a-InGaZnO₄ at a low density of 5.24 g/cm³, In atom (bonded to 5 O; 3.51 Å from the defect) at interstitial H (charge -1; as H on metal; nearest metals Zn at 1.6 Å, Zn at 1.7 Å, Ga at 2.7 Å, Zn at 3.1 Å and In at 3.1 Å); LAK on r²SCAN geometries (remark: such values missed their lab check, which had only other elements; a learned potential made the glass; usually not the lowest form at this charge); quadrupole coupling C_Q of ¹¹⁵In: -292 MHz